DFT results

Crystal  Space group  System  Functional  Result
Cr4ZrMo3N8  No. 8  uniaxially strained by -3.6% along [010], zero transverse strain  PET-OMat-S (machine-learned potential)  energy relative to the unstrained structure 17.37 meV per atom; longitudinal stress in uniaxial tension (+) or compression (−) -17.17 GPa
CdHgZn2Te4  No. 8  +3% strain applied along the [010] axis  DFT-PBE  energy relative to the unstrained structure 3.727 meV per atom; longitudinal stress in uniaxial tension (+) or compression (−) 1.234 GPa
CrTaS4  Cmmm  +0.75% uniaxial strain along [010]  MACE-MPA-0 (machine-learned potential)  energy relative to the unstrained structure 0.448 meV per atom; longitudinal stress in uniaxial tension (+) or compression (−) 0.972 GPa
WSeTe  -  isolated sheet, uniaxial ΔL/L0 = +1% along the in-plane direction orthogonal to a shortest lattice vector  MACE-MPA-0 (machine-learned potential)  energy relative to the unstrained structure 1.075 meV per atom; σ2D (uniaxial, tensile positive) 1.014 N/m